Calculated properties

Sn4SeSO6 in R3m; MACE-MPA-0 (machine-learned potential); E_form: -1.27 eV atom⁻¹
Ge4S2SeTe in Pm; r2SCAN (remark: doubtful: it includes the strain energy of another functional's geometry); E_form: -0.16 eV atom⁻¹
Y₃NbO₇ in Cmcm; r2SCAN (remark: doubtful: it includes the strain energy of another functional's geometry); E_form: -3.70 eV atom⁻¹
Sn3SSe5 in Cm, sheet, 1 layer; PBE+D3(BJ); E_form: -0.30 eV atom⁻¹